Simulation summary

r²SCAN+rVV10 gives the band of the bend of CH bonded to two C and Ru (mixed with the C-C stretch of CH bonded to two C and Ru; the highest in wavenumber of 5 such; 2 modes per cell) at the reacting site after the step O-H* + RuCp2 → O-Ru(C5H5)* + CpH on α-cristobalite SiO2(101) surface with 4.9 single silanol groups per nm² (A_cell = 1.6 nm²) (remark: such values missed their lab check in r2SCAN+rVV10; the product may have lower forms) a harmonic freq. (intensity-weighted avg.) of 1413 cm^-1 and a harmonic vibrational frequency upon H-to-D isotopic substitution of 1293 cm^-1.
PBE0-D3(BJ)//ωB97X-D3(BJ) gives the gas-phase dissociation Si(OEt)4 → Si(OEt)3 + OEt (remark: not checked against measurements; a structure keeps a stray imaginary mode) an energy required to break the bond at T = 0 K of 5.01 eV.
r2SCAN predicts that interstitial N (N_i) diffusion in TiAl3 (titanium trialuminide) in I4/mmm (highest saddle point for diffusion in the (001) plane, N coordinated by 3 Al and 1 Ti) (remark: rough, from a coarse k-mesh) has a defect relaxation volume of 10.1 Å^3.
LAK on r²SCAN geometries predicts that an O atom (neighbours In at 2.13 Å (which has 5 O), In at 2.16 Å (5 O), In at 2.17 Å (4 O), In at 2.23 Å (6 O); 3.47 Å from the defect) at an O vacancy (charge +1; the missing O was bonded to 1 In and 2 Zn; nearest metals Zn at 2.0 Å, In at 2.2 Å, Zn at 2.9 Å, Ga at 3.1 Å and Ga at 3.3 Å) in InGaZnO4 (amorphous, low density, 5.24 g/cm³) (remark: not checked against measurements; a learned potential made the glass; it may ionize in a larger cell; this form is never the stable one in HSE06) has a ¹⁷O isotropic hfcc of -88.0 MHz, an oxygen-17 principal hyperfine parameter A of smallest magnitude of -83.0 MHz, a principal ¹⁷O hyperfine coupling constant of intermediate magnitude of -84.0 MHz and a ¹⁷O hyperfine coupling A_zz (largest-magnitude principal value) of -98.0 MHz.